| formula | symmetry | method | V/N [Å^3/atom] |
|---|---|---|---|
| In1 Ni2 Pt1 | I4̄m2 | MACE-MPA-0 (machine-learned potential) | 14.3 |
| Ir2 Nb1 Sb2 Y1 | Pmn2₁ | PET-MAD-S 1.6 (machine-learned potential) | 21.7 |
| Bi4P2Se3 | P-3m1 | HSE06+D3 | 26.9 |
| CoN | P-6m2 | MACE-MPA-0 (machine-learned potential) | 7.8 |